{"formula": "lanthanum vanadium iridium silicide La2VIr4Si3", "sg": "P-4m2", "case": "gallium substituting for silicon (Ga(Si)) (5-fold site), on 1 of 9 sublattice sites", "xc": "HISS", "density of states within about 0.4 eV of the Fermi energy [states/eV per atom]": 0.366, "degree of spin polarisation around EF [%]": -11.84, "total spin moment ms of the cell [Bohr magnetons]": 5.53, "largest single-site spin moment (m_max) [Bohr magnetons]": 1.844}
{"formula": "yttrium niobium iridium antimonide YNbIr2Sb2", "sg": "Pmn21", "xc": "TASK", "conduction-band effective mass [m0]": 0.67}
{"formula": "TiSiNbGe3(100) surface", "sg": "C2", "case": "t_film = 6.4 Å", "xc": "r2SCAN", "calculated VBM–CBM gap [eV]": 0.00}
{"formula": "ordered Ba0.25Sr0.75O2", "sg": "Immm", "xc": "PBEsol", "remark": "doubtful: the cell and its end members may not have kept one structure", "E_mix (ref. BaO2 and SrO2, both I4/mmm) [meV per atom]": 14.87}
{"formula": "Nb4VC5", "sg": "C2/m", "xc": "MACE-MPA-0 (machine-learned potential)", "lowest optical phonon frequency at Γ (imaginary shown as negative) [cm^-1]": 123.9}
{"formula": "Th2Ge", "sg": "I4/mcm", "case": "(101) surface, 6.9 Å film", "xc": "r2SCAN", "density of states within about 0.2 eV of the Fermi energy [states/eV per atom]": 1.062}
{"formula": "Ti-Cu-Al compound TiCuAl6", "sg": "Cmmm", "case": "neutral carbon interstitial defect (C(i)), periodic cell with 32 atoms", "xc": "r2SCAN", "maximum change in position of a host atom [Å]": 0.334}
{"formula": "Nb-Pt-Pd compound NbPt4Pd2", "sg": "C2/m", "case": "(100) surface, t_film = 8.7 Å", "xc": "r2SCAN", "work function [eV]": 4.82}
{"formula": "TiPdIn", "sg": "P-62m", "case": "(10-10) surface, 4.4 Å film", "xc": "vdW-DF", "work function [eV]": 3.98}
{"formula": "Cs-Rb-Ca-Bi compound CsRbCa2Bi2", "sg": "P4mm", "case": "neutral vacancy on the bismuth sublattice (VBi) (site 1 of 2), periodic cell with 24 atoms", "xc": "AM05", "total spin moment ms of the cell [Bohr magnetons]": 0.993, "largest single-site spin moment (m_max) [Bohr magnetons]": 0.035}
{"formula": "LaHCl2", "sg": "R3m", "case": "two-dimensional (2D) nanosheet, 2-layer-thick film", "xc": "HISS+SOC", "calculated VBM–CBM gap [eV]": 6.38}
{"formula": "Pd4Sr2P3Sb", "sg": "P-4m2", "case": "lead substituting for antimony (PbSb), on 1 of 4 sublattice sites", "xc": "HSE06", "density of states within about 0.4 eV of the Fermi energy [states/eV per atom]": 0.400}
{"formula": "MgAu2Sn", "sg": "Fm-3m", "xc": "r²SCAN+SOC", "density of states within about 0.2 eV of the Fermi energy [states/eV per atom]": 0.274, "mean magnitude of the group velocity on the Fermi surface [10⁵ m/s]": 10.99}
{"formula": "CaF2", "sg": "Pnma", "case": "Gd substituting for Ca, 1 in 8", "xc": "TM", "remark": "doubtful", "total spin moment ms of the cell [Bohr magnetons]": 6.346, "largest single-site spin moment (m_max) [Bohr magnetons]": 6.200}
{"formula": "strontium ruthenium germanide SrRu2Ge2", "sg": "I4/mmm", "case": "aluminum substituting for germanium (AlGe), on 1 of 10 sublattice sites", "xc": "r2SCAN", "energy of substitution [eV]": 0.52}
{"formula": "CoPdSn2", "sg": "P-3m1", "case": "(10-10) surface, 10.2 Å film", "xc": "PET-OMat-S (machine-learned potential)", "specific surface energy [J/m²]": 0.95}
{"formula": "ScFe6Ge4", "sg": "R-3m", "case": "Al substituting for Ge (10-fold site), 1 in 16", "xc": "PBEsol", "remark": "not the ground state", "density of states within about 0.4 eV of the Fermi energy [states/eV per atom]": 0.975, "degree of spin polarisation around EF [%]": -38.89, "total spin moment ms of the cell [Bohr magnetons]": 39.85, "largest single-site spin moment (m_max) [Bohr magnetons]": 1.806}
{"formula": "SrCaZn2Cl8", "sg": "I-4", "xc": "SevenNet-0 (machine-learned potential)", "formation energy [eV/atom]": -1.86}
{"formula": "Al5P2AsSb2(11-20) surface", "sg": "R3m", "case": "t_film = 6.1 Å", "xc": "GAM", "calculated VBM–CBM gap [eV]": 0.29}
{"formula": "niobium platinum germanide Nb6PtGe", "sg": "Pm-3", "xc": "rMS-RPBEl", "density of states within about 0.4 eV of the Fermi energy [states/eV per atom]": 1.184}
{"formula": "Co-Pt compound Co2Pt", "sg": "C2/m", "case": "(100) surface, t_film = 3.9 Å", "xc": "PET-OMat-S (machine-learned potential)", "specific surface energy [J/m²]": 2.19}
{"formula": "sodium strontium lanthanum sulfide NaSr2LaS4", "sg": "P2/m", "case": "neutral vacancy on the sulfur sublattice (VS) (next to 1 La, 2 Na and 3 Sr), periodic cell with 32 atoms", "xc": "HSE06", "remark": "doubtful: the moment doesn't fit the electron count, so bands are partly filled on this k-mesh", "calculated largest energy gap near the Fermi level [eV]": 1.911, "calculated ε(lowest unoccupied) − ε(highest occupied) [eV]": 0.000, "total spin moment ms of the cell [Bohr magnetons]": 1, "largest single-site spin moment (m_max) [Bohr magnetons]": 0.043}
{"formula": "SrHOI(11-20) surface", "sg": "P63mc", "case": "t_film = 4.2 Å", "xc": "PBEsol", "specific surface energy [J/m²]": 0.32}
{"formula": "Y-Sc-Pd-In compound YSc2Pd4In", "sg": "R-3m", "case": "(10-10) surface, t_film = 5.4 Å", "xc": "r2SCAN", "density of states within about 0.2 eV of the Fermi energy [states/eV per atom]": 0.672}